First-principles data

hydrogen transfer to the surface (SiHCl3* → SiCl3* + H*) on Si-terminated Mo3Si(110) with an initial Si adatom density of 8.9 nm⁻², slab area 1.35 × 10⁻¹⁴ cm² per cell / harmonic transition-state theory on rev-vdW-DF2 (remark: this method missed its lab check on clean surfaces' barriers; may be too fast, as any rise to the separated fragments isn't counted) / base-10 logarithm of the forward reaction rate constant in s⁻¹ at 200 °C 7.9 / base-10 logarithm of the forward reaction rate constant in s⁻¹ at 300 °C 8.6 / base-10 logarithm of the forward reaction rate constant in s⁻¹ at 400 °C 9.1 / log10 of the reaction probability per gas-surface collision at 300 °C -3.5
MoOCl4* → MoOCl3* + Cl* on Mo(321) precovered with 7.2 Cl/nm², slab area 1.11 × 10⁻¹⁴ cm² per cell / harmonic transition-state theory on rev-vdW-DF2 (remark: this method missed its lab check on clean surfaces' barriers; an adsorbed state may be short-lived; it may split as it lands; the saddle has no imaginary mode on a rigid slab; the layer rearranges into a higher form than its reference, and a lower one may exist; may be too fast, as any rise to the separated fragments isn't counted) / base-10 logarithm of the forward reaction rate constant in s⁻¹ at 200 °C 11.2 / base-10 logarithm of the forward reaction rate constant in s⁻¹ at 300 °C 11.6 / base-10 logarithm of the forward reaction rate constant in s⁻¹ at 400 °C 11.9